Calculated properties

Formula, Symmetry, Case, Functional, Remark, γ_surf [J/m^2]
(10-10) Au2AgZn surface, R-3m, 8.4 Å thick film, vdW-DF-cx, doubtful: it includes the strain energy of another functional's geometry, 1.49
(1 0 0) AlSnS2 surface, I4/mcm, 3.9 Å thick film, r²SCAN+SOC, -, 0.23
(1 0 0) Ag3Sn surface, I4/mmm, 8.4 Å thick film, DFT-HSE06, doubtful: it includes the strain energy of another functional's geometry, 0.76
(1 1 0) TiRh2Al3 surface, P4/mmm, 8.3 Å thick film, DFT-PBEsol, -, 2.02
(1 0 0) EuI2 surface, Pnma, 12.1 Å thick film, PET-OMat-S+D3(BJ) (machine-learned potential), -, 0.19
(3 1 1) L12 VRh3 surface, -, 5.7 Å thick film, PET-MAD-S 1.6 (machine-learned potential), -, 2.91
Sr3PbTe4, P4/mmm, "(110) surface, 16.4 Å film", DFT-r2SCAN, -, 0.30
(11-20) Cs2Rb2HgBi2 surface, R-3m, 15.9 Å thick film, SevenNet-0 (machine-learned potential), -, 0.13